Crystal & Space group & Method & Density of states within about 0.2 eV of the Fermi energy [states/eV per atom] \\
\hline
trigonal MgYZnGe$_{2}$ (magnesium yttrium zinc germanide) & P3m1 & MS-B86bl & 0.411 \\